Calculated properties

Q: What does r2SCAN+rVV10 give for a free-standing ($\bar{1}$11) slab of monoclinic (P21/c) Hf$_{0.5}$Zr$_{0.5}$O$_2$ with 6 cation layers (Hf and Zr in alternate planes, bare, doped with 1 Ta for Hf and 1 N for O per 44 Å² cell, dopants in the middle layers) (remark: not checked against measurements)?
A: The Ta solution energy with monoclinic TaON as source and monoclinic HfO$_2$ as sink is 0.498 eV per Ta and the absolute change on doping in the vacuum-level difference between the two faces is 0.17 eV.